Calculated properties

The reaction HfCp(NMe2)3 → Hf(C5H5)(NMe2)2* + NMe2* (HfCp(NMe2)3 = (cyclopentadienyl)tris(dimethylamido)hafnium) on bare W(110) (1.13 nm² cell) was studied in r2SCAN+rVV10 (remark: not checked against measurements), where its reaction energy to the adsorbed products relative to the separated reactants (annealed surface) equals -4.24 eV.
the surface reaction Al(CH₃)₃(ads) + TaF₅(ads) → Al(CH₃)₃F(ads) + TaF₄(ads) on Al-terminated Al₃Ta(110) was studied in harmonic transition-state theory on r2SCAN+rVV10//rev-vdW-DF2 (remark: the same calculation in rev-vdW-DF2 missed its lab check on barriers; further bonds break past the saddle), where its 200 °C forward rate constant per site at unit coverages, log10(k/s⁻¹) equals -7.0, its 300 °C forward rate constant per site at unit coverages, log10(k/s⁻¹) equals -3.3, its 400 °C forward rate constant per site at unit coverages, log10(k/s⁻¹) equals -0.6 and its 300 °C reverse rate constant per site at unit coverages, log10(k/s⁻¹) equals -4.5.
gaseous GeCl2(NEt2) (name: dichloro(diethylamido)germanium) was studied in ωB97M-V//ωB97X-D3(BJ), where its negative-ion energy change on relaxing from the neutral's geometry equals -0.90 eV.
Hf₀.₅Zr₀.₅O₂:Sb (18.8 cat%) in the monoclinic P21/c phase with compensating V_O on 4.69% of sites (stress-free, one quasi-random Hf13Zr13Sb6O61 cell) was studied in PBEsol, where its average low-frequency dielectric constant at constant strain equals 22.7, its ε_min^S (static, smallest principal value) equals 19.3, its intermediate principal static κ at fixed strain equals 22.7 and its largest principal static ε_r at constant strain equals 26.0.
a shorted capacitor of monoclinic (P21/c) HfO2 (001) between Si-ended CoSi2(001) electrodes (8 cation planes thick, clamped to the polar phase's lattice, twofold axis a along the polar phase's long axis, fluorite-type CoSi2 strained to fit the film, abrupt single-domain model, at the wider of its two interfaces) was studied in r2SCAN+rVV10 (remark: not checked against measurements; the electrode is strained by up to 5.6%), where its number of contacts per unit area between film O and electrode Si atoms equals 7.6 per nm², its minimum distance between O in the film and Si in the electrode equals 1.71 Å, its average O–Si contact length (O in the film, Si in the electrode) equals 1.74 Å, its number of contacts per unit area between film Hf and electrode Si atoms equals 26.7 per nm², its minimum distance between Hf in the film and Si in the electrode equals 2.90 Å and its average Hf–Si contact length (Hf in the film, Si in the electrode) equals 3.13 Å.
one nitrogen atom introduced into the amorphous MoN structure (in one cell, at the most stable site, with nearby atoms Mo 1.99, Mo 2.12, Mo 2.18, Mo 2.21, Mo 2.26 Å away) was studied in r2SCAN (remark: a learned potential made the glass), where its N vib. freq. (lowest of 3, fixed host) equals 436 cm⁻¹, its rigid-host ν_vib(N) for the middle of the three modes equals 519 cm⁻¹ and its N vib. freq. (highest of 3, fixed host) equals 601 cm⁻¹.
A surface Ru atom (bonded to H, 6 Al and 4 Ru; level with the adsorbate-free surface's top heavy atom) beside reacted Si(OEt)4 (split into C6H15O3Si (on Al and Ru) and C2H5O (on Al and Ru)) on clean RuAl(110) (coverage 1.00 per nm²) was studied in RPBE ΔSCF on r2SCAN+rVV10 geometries (remark: its lab check passed, but had no case like this; other products may be lower), where its Ru 3d5/2 chemical shift referenced to the substrate's own Ru 3d5/2 line equals -0.23 eV.
The reaction InCl(g) → InCl* (adsorption of a growth species) on bare (110) face of GaP (1.25 nm² cell) was studied in r2SCAN+rVV10, where its change in the cell's outward dipole (with the molecule adsorbed, from the slab before adsorption) equals -0.33 e Å.
Within HSE06 on r2SCAN geometries, a Zn atom (bonded to 4 O; 3.67 Å from the defect) at an O vacancy holding one H (charge -1; as H on metal; the missing O was bonded to 2 In and 1 Zn; nearest metals In at 1.6 Å, In at 2.1 Å, In at 2.2 Å, Zn at 2.6 Å and Zn at 3.1 Å) in In-Ga-Zn oxide (amorphous, 3:1:1 metal atomic ratio) (remark: such values missed their lab check; a learned potential made the glass; it may ionize in a larger cell; metals trap two of the electrons, and in HSE06 such forms are almost never as stable as charge +1) is found to have a ⁶⁷Zn quadrupole coupling constant (C_Q) of 20.0 MHz.
Within LDA, tetragonal (P42/nmc) HfO2 with Al on 12.5% of the cation sites and compensating vacancies on 3.12% of the O sites, with the dopants clustered on neighbouring sites (stress-free, Hf28Al4O62 cell) (remark: not checked against measurements; the tetragonal cell is distorted, and is tetragonal only on average) is found to have a calculated band gap (counting any defect levels) of 4.16 eV.
Si at the Σ5 (001) twist grain boundary in fcc Rh (one solute atom per 0.72 nm²) was studied in RPBE (remark: only its sign in r2SCAN was checked against measurements), where its change in ideal work of separation per segregant atom, Rice-Wang thermodynamic model, segregant remaining at its as-fractured site (negative if embrittling) equals 0.08 eV.
the vapor-phase ligand metathesis of Ga(CH₃)₃ with BCl₃ giving Ga(CH₃)₂Cl and BCl₂CH₃ was studied in ωB97M-V//ωB97X-D3(BJ), where its Eckart tunneling correction factor for the highest transition state at 100 °C equals 1.1, its Eckart tunneling correction factor for the highest transition state at 200 °C equals 1, its Eckart tunneling correction factor for the highest transition state at 300 °C equals 1 and its Eckart tunneling correction factor for the highest transition state at 400 °C equals 1.
Within r2SCAN, a Zn atom (bonded to 4 O; 3.59 Å from the defect) at an O vacancy (charge +2; the missing O was bonded to 1 Ga and 3 Zn; nearest metals Zn at 2.1 Å, Zn at 2.2 Å, Zn at 2.3 Å, Ga at 2.4 Å and Zn at 3.5 Å) in amorphous gallium-zinc oxide (1:5 Ga:Zn) (remark: such values missed their lab check; a learned potential made the glass; includes a lasting rearrangement of the glass; the sign means little, as η is near 1) is found to have a ⁶⁷Zn quadrupole coupling constant (C_Q) of -23.4 MHz and an EFG asymmetry parameter η of 0.97.
Within r2SCAN, Fᵢ in Cu [Fm3̄m] (another low site, F next to 4 Cu, 1.55 Å from the nearest ideal Cu site) is found to have a partial charge on fluorine from Bader analysis of -0.74 e and a F Bader volume of 8.2 Å^3.
The etch step (*Si)SiHF2 + HF(g) + H2O(g) → *SiH + H2O(g) + SiHF3(g) (HF breaking the last Si-Si back bond, with H2O as the proton's relay) on Si(111), with one H on each top Si atom (1.15 nm² cell) was studied in transition-state theory on rev-vdW-DF2//r2SCAN+rVV10 (remark: r2SCAN+rVV10 missed its lab check on barriers), where its log10 of the unimolecular rate constant in s⁻¹ at 25 °C, adsorbed state to transition state equals -6.8, its log10 of the unimolecular rate constant in s⁻¹ at 250 °C, adsorbed state to transition state equals 0.7 and its log10 of the unimolecular rate constant in s⁻¹ at 600 °C, adsorbed state to transition state equals 4.6.
Within HSE06 on r2SCAN+rVV10 geometries, Y in place of Hf at the head-to-tail 90° domain wall on (011) in polar orthorhombic (Pca21) Hf0.5Zr0.5O2 (a twin that exchanges b and c, by the operation (a,c,b), cations ordered in planes that alternate along a, charge -1, defect at (0, 0, 0) of the non-polar parent's cell, one defect per 75 Å² of wall, wall moving with oxygen staying in its cation tetrahedron) (remark: not checked against measurements) is found to have an intrinsic domain-wall motion barrier (no defect) for the same wall area of 0.041 eV.
w-ZnO:Mg with Mg at 50% of cation sites, located in every other (0001) cation plane (stress-free, Zn24Mg24O48 cell, lowest unconstrained path found for polarization reversal in 48 formula units) was studied in r2SCAN+rVV10 (remark: not checked against measurements; its saddle is one of uniform reversal), where its transition-state energy for polarization switching, relative to the initial polar state equals 33.2 meV per formula unit.
The F(O)-Mg(Hf) complex in ordered Hf₀.₅Zr₀.₅O₂ [Pc] (polar orthorhombic phase, Hf and Zr in alternate (001) planes, charge -1, on the O site with 2 Hf at 2.04 to 2.13 Å and 1 Zr at 2.17 Å, atom: F with 1 Mg at 2.09 Å, 1 Hf at 2.25 Å, 1 Zr at 2.29 Å and 3 O at 2.52 to 2.68 Å, part of the defect) was studied in HSE06 ΔSCF on r2SCAN geometries (remark: such values missed their lab check, which had only other elements), where its F 1s core-level shift with respect to F_O in the +1 charge state equals -0.92 eV.
O-deficient orthorhombic Pca2_1 Hf₀.₅Zr₀.₅O₂ with uncompensated vacancies on 3.12% of the O sites (stress-free, one quasi-random Hf16Zr16O62 cell, uniform polarization reversal through the tetragonal structure) was studied in r2SCAN+rVV10, where its mean anion–cation relative displacement equals 0.611 Å and its path-averaged effective charge of an anion equals -1.96 e.
the aqueous-phase reaction of HF₂⁻/NH₄⁺ with the low-k OSG model cluster Si(OSiH₃)₂(CH₃)–OSiH₃ that breaks the Si–O bond (3 further explicit waters, etchant at 1 mol/L, its parts already together, associative path) was studied in ωB97M-V/SMD//B3LYP-D4 (remark: this method missed its lab check), where its E_el(reactant complex) − E_el(separated reactants) equals -31.1 kJ/mol, its electronic energy of TS1 (Si–F bond formation) relative to the isolated reactants equals -8.4 kJ/mol, its electronic energy change on forming the intermediate adduct from the isolated reactants equals -16.6 kJ/mol, its ΔE(TS2, Si–O cleavage + H transfer) vs. separated reactants equals -7.5 kJ/mol and its electronic energy of the exit-channel complex relative to the separated-reactant asymptote equals -34.8 kJ/mol.
Within B3LYP-D4/C-PCM with no outer waters, aqueous [NbOCl2(OH)(H2O)2] (distorted octahedral, singlet) is found to have a bond distance R(Nb–Cl) of 2.419 Å, a Nb–O distance (terminal oxo) of 1.718 Å, a Nb–OH bond length of 1.904 Å, a shortest Nb–OH2 bond length of 2.267 Å and a greatest niobium–oxygen bond length to an aqua ligand of 2.427 Å.
anatase-type TiO₂ with Ti-site co-doping by 4 Ga and 4 Sb per 8 formula units (lowest arrangement found, stress-free, space group P2/c, the ideal anatase cell's axes a ≤ b) was studied in LDA (remark: the same calculation in r2SCAN+rVV10 missed its lab check), where its frequency of the soft mode polarized along a equals 236 cm⁻¹, its soft-mode frequency (E ∥ b) equals 236 cm⁻¹, its frequency of the soft mode polarized along c equals 446 cm⁻¹, its fraction of the a-axis ionic permittivity due to the soft mode equals 0.25, its relative weight of the soft mode in the phonon part of the permittivity (E ∥ b) equals 0.25 and its proportion of the ionic dielectric response along c arising from the soft phonon equals 0.72.
A Cl atom (in AlCl3HHfO2; bonded to Hf; accepting 2 H bonds from O) of the adsorbed product of the step Al-O-H* + HfCl4 → Al-O-HfCl3* + HCl (earlier: AlMe3 monomer binds at O-H and loses Me as CH4, then H2O replaces the grafted group's Me with OH, releasing CH4 (twice)) on low-cristobalite SiO₂ (101) facet terminated by single silanols at 4.9/nm² (coverage 0.61 per nm²) was studied in r2SCAN ΔSCF on r2SCAN+rVV10 geometries (remark: its lab check passed, but had no case like this; the product may have lower forms), where its Cl 2p3/2 binding energy (referenced to the vacuum level of the adsorbate-free surface, calibrated to one measured line) equals 204.92 eV.
Within transition-state theory on optB88-vdW//r2SCAN+rVV10, the reaction RuCp2 → Ru(C5H5)* + C5H5* (RuCp2 = bis(cyclopentadienyl)ruthenium) on wurtzite CoO(0001) with 5.7 bridging OH per nm² (a model of cobalt's native oxide) (1.40 nm² cell, gas at 10 Pa) (remark: r2SCAN+rVV10 missed its lab check on sticking probabilities; a lower path may exist; the product can fall back, so it assumes a further step that takes 1 s; the saddle covers only part of the step; this method nearly closes the oxide's gap; with estimated vibrations) is found to have a log10 of the net turnover frequency in s⁻¹ at 150 °C, neglecting competing reactions of -17.9, a log10 of the net turnover frequency in s⁻¹ at 250 °C, neglecting competing reactions of -17.0, a log10 of the net turnover frequency in s⁻¹ at 350 °C, neglecting competing reactions of -16.4 and a log10 of the net turnover frequency in s⁻¹ at 450 °C, neglecting competing reactions of -15.9.
Within ωB97M-V//ωB97X-D3(BJ), gaseous MoF4 (name: molybdenum tetrafluoride) is found to have an E(cation, optimized) − E(cation, neutral geometry) of -0.60 eV and a negative-ion energy change on relaxing from the neutral's geometry of -1.93 eV.
Within r2SCAN+rVV10 on r2SCAN geometries, a single Ga interstitial in borosilicate glass containing four B per 15 Si atoms (charge +1, Fermi level at mid-gap, mean over cells' lowest sites) (remark: not checked against measurements; the glass is a bond-switching model) is found to have an E_sol (ref. bulk Ga) of 0.94 eV and a solution energy relative to an isolated Ga atom of -2.09 eV.
Within r2SCAN+rVV10, tetragonal (P42/nmc) HfO2 with Si on 6.25% of the cation sites (stress-free, one quasi-random Hf30Si2O64 cell) (remark: the tetragonal cell is distorted, and is tetragonal only on average) is found to have a cell volume normalised by the number of cation sites of 32.87 Å^3.
the dipolar dissociation (DD) channel e⁻ + SiCl₃(OSiH₃) → Cl⁻ + [SiCl₂(OSiH₃)]⁺ + e⁻ (gas phase) was studied in PBE0-D3(BJ)//ωB97X-D3(BJ) (remark: not checked against measurements), where its thermochemical threshold at 0 K equals 8.55 eV.
Within PBE0-D3(BJ)//ωB97X-D3(BJ), the gas-phase dissociative electron attachment e⁻ + CoCp(NH3) → Co(NH3) + Cp⁻ (remark: not checked against measurements; a ground state's spin is unsure) is found to have a thermochemical threshold at 0 K of 1.65 eV.
Cl2 adsorbed on amorphous Si3N4 with 4.3 NH2 and 4.3 NH per nm² (coverage 0.86 per nm², intact) was studied in r2SCAN+rVV10 (remark: not checked against measurements; one small patch, and a learned potential made the glass; the surface is metastable, as it has a lower form), where its adsorption energy (negative if bound) equals -1.05 eV.
Within TASK, O-vacancy defect near the interface of an amorphous Al₂O₃ film on amorphous InGa₃Zn₂O₈ (0.8 Å into the amorphous InGa3Zn2O8 from interface 2) (remark: one site in one model; shallow levels aren't counted; a lower structure may be missing) is found to have a stable charge q between the valence and conduction band edges of a-InGa₃Zn₂O₈ of 2 e.
Cd(Si) in 4H-CSi (on the 2b site with 4 C neighbours at a mean 1.89 Å, with the pure elements as reservoirs) was studied in rev-vdW-DF2 with HSE06 band edges (remark: not converged with the cell's size; not checked against measurements), where its midgap formation energy equals 5.67 eV and its most stable charge state with the Fermi level at midgap equals -1 e.